OFR2 predicts that CuMn2Se4 (space group Fd-3m) (spins parallel) has a largest atomic spin magnetic moment of 2.964 Bohr magnetons.
WC predicts that La2CrAlO6 (space group P4/mmm) (remark: not the ground state) has a largest atomic spin magnetic moment of 2.211 Bohr magnetons.